We ran AM05 on a neutral Pd-on-Sc antisite in Mg-Sc-Pd-Ni compound MgScPdNi (F4̄3m, cubic) (32-atom simulation cell, with respect to the elemental phases) (remark: doubtful: it includes the strain energy of another functional's geometry) and found that its E_f is 0.97 eV.

When Ag₄Hf₂S₄SeTe (Cm, monoclinic) is calculated with PET-OMAD-S (machine-learned potential), the bulk modulus B is 37 GPa.

We ran r2SCAN+rVV10 on Mo incorporated on the Sn sublattice in chalcopyrite cadmium tin diarsenide (1 in every 8 substituted) (remark: doubtful: it includes the strain energy of another functional's geometry) and found that its substitution energy is 1.56 eV.

We ran r2SCAN on MgY2Ag5 (I4/mmm) and found that its lattice constant a is 4.986 Å and its unit-cell parameter c is 13.39 Å.

When HfMg₄O₁₂Ti₂Zr (R3, rhombohedral) is calculated with TPSS (remark: doubtful: it includes the strain energy of another functional's geometry), the ΔEf is -3.10 eV/atom.

When Sn incorporated on the Al sublattice (next to 12 Ag) in Ag-Al compound Ag₇Al₃ (P1̄, triclinic) (1 in every 9 substituted) is calculated with r2SCAN, the substitution energy is 0.44 eV.

We ran TASK on the (110) surface of Al2AsSb (Amm2) (7.7 Å film) and found that its work function is 4.12 eV.

When Al₃GaS₂SeTe (Pm, monoclinic) is calculated with r2SCAN, the cell volume per atom is 26.2 Å³/atom.

When SSc₄Se₃ (Cmmm, orthorhombic) is calculated with SG4, the average DOS within approximately ±0.4 eV of the Fermi level is 0.518 states/eV per atom.

We ran SevenNet-l3i5 (machine-learned potential) on CaPtSi (P213) and found that its polycrystalline shear modulus in the Voigt-Reuss-Hill approximation is 8.53 GPa, its aggregate Young's modulus Y (VRH) is 24.70 GPa, its single-crystal elastic constant C11 is 83.32 GPa, its single-crystal elastic constant C12 is 77.75 GPa, its single-crystal elastic constant C44 is 17.22 GPa and its Poisson's ratio (Hill) is 0.448.

We ran HSE03 on Ni incorporated on the Hf sublattice (4-fold site) in hafnium germanide (Hf₃Ge₂) (P4/mbm, tetragonal) (1 in every 18 substituted) and found that its average DOS within approximately ±0.4 eV of the Fermi level is 0.510 states/eV per atom.

When SiSnTe₃ (P3̄1m, trigonal) is calculated with r2SCAN+rVV10, the cell volume per atom is 31.4 Å³/atom.

We ran PBEsol on Nb substituting for Ge in Cu2ZnGeTe4 (I-4) (1 in 4) and found that its substitution energy is 0.73 eV.

When Li4Al2Ga2Te5Se3 (P1) is calculated with PET-OMat-S (machine-learned potential), the polycrystalline shear modulus in the Voigt-Reuss-Hill approximation is 15.13 GPa, the aggregate Young's modulus Y (VRH) is 38.81 GPa, the maximum zone-centre vibrational frequency of the computational cell is 345.0 cm-1, the enthalpy of mixing ΔH_mix from the Pc end members Li₂AlGaTe₄ and Li₂AlGaSe₄ is 5.821 meV atom⁻¹, the Poisson's ratio (Hill) is 0.282 and the longitudinal wave speed cL in a polycrystal is 3.501 km s⁻¹.

We ran optB86b-vdW+U on nickelous oxide (NiO) (R3̄m, rhombohedral) and found that its maximum atom-resolved spin moment is 1.676 μ_B. Experiment gives it an ordered moment of 2 μB (rhombohedral, for Ni, neutron diffraction).

We ran HSE06 on Ge incorporated on the Al sublattice (site 4 of 4) in indium gallium aluminum nitride (InGa₃Al₄N₈) (P3m1, trigonal) (1 in every 12 substituted) and found that its calculated largest energy gap near the Fermi level is 2.130 eV and its calculated gap between the highest occupied and lowest unoccupied levels is 0.000 eV.

When the (100) face of Pd-Al compound Pd₂Al (Pnma, orthorhombic) (10.8 Å thick) is calculated with PBEsol, the work function is 4.37 eV.

When the (11-20) surface of LaRhP (P63/mmc) (4.1 Å film) is calculated with r2SCAN, the average DOS within approximately ±0.2 eV of the Fermi level is 1.255 states/eV per atom.

We ran r2SCAN on Bi substituting for Ti (site 2 of 3) in Ti2CrN3 (C2/m) (8.33% Bi) (remark: doubtful) and found that its average DOS within approximately ±0.4 eV of the Fermi level is 0.360 states/eV per atom, its spin polarization around the Fermi energy is -20.77 %, its cell spin magnetic moment is 9.427 μ_B and its maximum atom-resolved spin moment is 2.295 μ_B.

When Ca substituting for Au in Au (Fm-3m) (6.25% Ca) is calculated with r2SCAN, the average DOS within approximately ±0.4 eV of the Fermi level is 0.291 states/eV per atom.

When Sb incorporated on the Se sublattice (site 1 of 3) in In₄SSe₃ (Imm2, orthorhombic) (1 in every 12 substituted) is calculated with r2SCAN+D3(BJ), the substitution energy is 2.29 eV.

We ran rVV10 on Ge incorporated on the Te sublattice in hexagonal gallium monotelluride (1 in every 16 substituted) and found that its substitution energy is 1.48 eV.

We ran PET-OMAD-S (machine-learned potential) on the Sr-Ca-Zn compound Sr₅CaZn₄ (P4/mmm, tetragonal) and found that its single-crystal elastic constant C44 is 18.07 GPa, its Poisson's ratio (Hill) is 0.210, its longitudinal wave speed cL in a polycrystal is 3.417 km s⁻¹, its isotropic aggregate VS is 2.070 km s⁻¹ and its θD from the mean sound velocity is 215.9 K.

We ran HSE06 on lutetium thallium fluoride (Lu₂TlF₇) (Cmmm, orthorhombic) and found that its calculated band gap is 6.61 eV.

When a CdISbSe₂(100) slab (C2/m, monoclinic) (13.5 Å thick) is calculated with MGGAC, the calculated minimum direct band gap is 1.176 eV.

When the (10-10) surface of Mg3NiIn3Ge2 (P-62m) (18.8 Å film) is calculated with HSE06, the calculated band gap is 0.00 eV.

When Pb substituting for Sn (next to 1 Ge and 3 Si) in Si8Ge3Sn5 (P1) (1 in 10) is calculated with r2SCAN+SOC (remark: doubtful: it includes the strain energy of another functional's geometry), the substitution energy is 0.57 eV.

When a neutral In monovacancy in As₃Ga₃InN (Pm, monoclinic) (periodic cell with 32 atoms) is calculated with HSEsol, the average DOS within approximately ±0.4 eV of the Fermi level is 0.206 states/eV per atom.

We ran LDA on the (110) surface of Mg3Pd2In (P4/mmm) (8.7 Å film) and found that its work function is 4.23 eV.

When a neutral W monovacancy (site 2 of 3) in vanadium tungsten nitride (VW₃N₄) (Pmm2, orthorhombic) (periodic cell with 32 atoms) is calculated with r2SCAN, the average DOS within approximately ±0.4 eV of the Fermi level is 0.390 states/eV per atom.

When H incorporated on the O sublattice (site 2 of 4) in O₇Si₂TiY (C2, monoclinic) (14.3% H substitution) is calculated with HSE06, the calculated largest energy gap near the Fermi level is 3.702 eV, the calculated gap between the highest occupied and lowest unoccupied levels is 2.292 eV, the cell spin magnetic moment is 2 μ_B and the maximum atom-resolved spin moment is 1.376 μ_B.

We ran PBEsol on the (100) face of Ta-Al compound Ta₃Al₂ (P4/mbm, tetragonal) (10.4 Å thick) and found that its work function is 4.40 eV.